We ran PET-OMat-S (machine-learned potential) on a (110) slab of Fe1 Pt5 (space group #123) (7.7-Å-thick slab) and found that its surface formation energy is 1.99 J/m².
We ran DFT-r2SCAN on a (11-20) slab of Ir1 Ni1 Si4 (space group #166) (3.9-Å-thick slab) and found that its avg. NN distance rNN is 2.290 Å, its z_max − z_min of the slab's atomic positions is 2.075 Å and its shortest interatomic distance d_min is 2.247 Å.
We ran DFT-r2SCAN on neutral V_O (next to 4 Sc) in O4 Sc2 Y1 (space group #63) (cell size N_atoms = 42) and found that its mean radial displacement of the defect's first coordination shell (positive outward) is 0.007 Å and its largest displacement of a host atom is 0.051 Å.
When a (010) slab of Al5 Ba1 Zn2 (space group #71) (11.0-Å-thick slab) is calculated with DFT-PBEsol, the electron work function is 4.05 eV.